First-principles data

According to HISS, the (001) surface of Cu2Ge (space group P4/nmm) (11.9 Å film) (remark: doubtful) has an electronic density of states near the Fermi level (within about 0.2 eV) of 0.300 states/eV per atom.
At the PBEsol level, the (101) surface of Fe4Pt5Ni4 (space group I4/m) (6.9 Å film) shows an electronic density of states near the Fermi level (within about 0.2 eV) of 1.085 states/eV per atom, a spin polarisation near the Fermi level of -62.33 % and a maximum site-projected spin moment of 3.099 Bohr magnetons.
At the PBEsol level, the (100) surface of Co4Ni (space group C2/m) (10.6 Å film) shows an electronic density of states near the Fermi level (within about 0.2 eV) of 1.142 states/eV per atom, a spin polarisation near the Fermi level of -72.79 % and a maximum site-projected spin moment of 1.813 Bohr magnetons.
At the r2SCAN level, a slab model of the (100) surface of Ta5Ga3 (about 10 Å thick, with In for the outermost Ga) shows an electronic density of states near the Fermi level (within about 0.2 eV) of 0.721 states/eV per atom.
According to vdW-DF3-opt2, a (110) film of Au2Al (about 8 Å thick, with In for the outermost Al) has an electronic density of states near the Fermi level (within about 0.2 eV) of 0.339 states/eV per atom.
According to PBEsol, HfTi2Si2(101) surface (space group No. 127) (9.0 Å film) has an electronic density of states near the Fermi level (within about 0.2 eV) of 0.899 states/eV per atom.
According to LDA, W2IrPt (space group No. 123) has an electronic density of states near the Fermi level (within about 0.2 eV) of 0.583 states/eV per atom and an average Fermi velocity of 5.003 10⁵ m/s.
At the PBEsol level, Mg5Au3(101) surface (space group No. 140) (11.9 Å film) shows an electronic density of states near the Fermi level (within about 0.2 eV) of 0.352 states/eV per atom.